Compound; Space group; Theory; Result
Mg3Si2; P43212; r2SCAN; "field gradient Vzz (Si) 1.61 ×10²¹ V/m²; field gradient's asymmetry (Si) 0.69"
BaCaBi; P4/nmm; r2SCAN+rVV10; "field gradient Vzz (Ba) -1.27 ×10²¹ V/m²; field gradient's asymmetry (Ba) 0.00; quadrupole coupling size (Ba) 7.26 MHz; highest NQR line (Ba) 3.63 MHz; field gradient Vzz (Ca) -0.90 ×10²¹ V/m²; field gradient's asymmetry (Ca) 0.00"
AuSbI4; C2/c; r2SCAN+rVV10; "field gradient Vzz (Sb) 1.59 ×10²¹ V/m²; field gradient's asymmetry (Sb) 0.05; quadrupole coupling size (Sb) 20.9 MHz; highest NQR line (Sb) 6.27 MHz"
Mg5ZrAg6; #71; r2SCAN; "field gradient Vzz (Zr) 2.88 ×10²¹ V/m²; field gradient's asymmetry (Zr) 0.90; quadrupole coupling size (Zr) 12.3 MHz; highest NQR line (Zr) 3.30 MHz"
Nd5Sb3; #193; r2SCAN+rVV10; "field gradient Vzz (Sb) 6.53 ×10²¹ V/m²; field gradient's asymmetry (Sb) 0.58; quadrupole coupling size (Sb) 85.7 MHz; highest NQR line (Sb) 24.3 MHz"
Na2Ca3B5O8(SO4)2(OH)2Cl; #15; r2SCAN; "field gradient Vzz (Na) 0.68 ×10²¹ V/m²; field gradient's asymmetry (Na) 0.79; quadrupole coupling size (Na) 1.72 MHz; highest NQR line (Na) 0.942 MHz; field gradient Vzz (H) 3.95 ×10²¹ V/m²; field gradient's asymmetry (H) 0.08"
Tl3(SeO4)2; R-3m; r2SCAN+rVV10; "field gradient Vzz (Se) -2.27 ×10²¹ V/m²; field gradient's asymmetry (Se) 0.00"
Zr3NiRh2Al3; #189; r2SCAN; "field gradient Vzz (Zr) 4.54 ×10²¹ V/m²; field gradient's asymmetry (Zr) 0.56; quadrupole coupling size (Zr) 19.3 MHz; highest NQR line (Zr) 5.50 MHz; field gradient Vzz (Ni) 2.59 ×10²¹ V/m²; field gradient's asymmetry (Ni) 0.00"